Computed values

the gas-phase dissociative electron attachment e⁻ + Bi(OtBu)3 → Bi(OtBu)2 + OtBu⁻ by B2GP-PLYP-D3(BJ)//ωB97X-D3(BJ) (remark: not checked against measurements) -> thermochemical threshold energy at 0 K 1.11 eV
gas-phase dissociative electron attachment e⁻ + GeHMeCl → GeHCl⁻ + CH3 by r2SCAN-D4//ωB97X-D3(BJ) (remark: not checked against measurements) -> thermochemical threshold energy at 0 K 0.34 eV
gas-phase dissociative ionization e⁻ + nPrCOOH → CH3CH2CH2CO2 + H⁺ + 2 e⁻, parent molecule: butyric acid by ωB97M-V//ωB97X-D3(BJ) -> thermochemical threshold energy at 0 K 18.14 eV
gas-phase dissociative electron attachment e⁻ + SnH3(iPr) → SnH3⁻ + iPr by PBE0-D3(BJ)//ωB97X-D3(BJ) (remark: not checked against measurements) -> thermochemical threshold energy at 0 K 0.61 eV
gas-phase ion-pair formation e⁻ + RhCp(CNMe) → Rh(CNMe)⁺ + Cp⁻ + e⁻, CNMe: methyl isocyanide by r2SCAN-D4//ωB97X-D3(BJ) (remark: not checked against measurements; a ground state's spin is unsure) -> thermochemical threshold energy at 0 K 8.04 eV
gas-phase dissociative ionization e⁻ + PtMe2(cod) → PtMe(cod)⁺ + CH3 + 2 e⁻, cod: 1,5-cyclooctadiene by B2GP-PLYP-D3(BJ)//ωB97X-D3(BJ) (remark: not checked against measurements) -> thermochemical threshold energy at 0 K 8.92 eV
electron-induced cleavage of a free W(CO)2(N2) molecule into neutral W(CO)2, the N2⁺ fragment ion and 2 outgoing electrons by ωB97M-V//ωB97X-D3(BJ) (remark: not checked against measurements) -> thermochemical threshold energy at 0 K 17.13 eV
gas-phase dissociative electron attachment e⁻ + Co(OMe) → Co + OCH3⁻ by r2SCAN-D4//ωB97X-D3(BJ) (remark: not checked against measurements; a ground state's spin is unsure) -> thermochemical threshold energy at 0 K 1.52 eV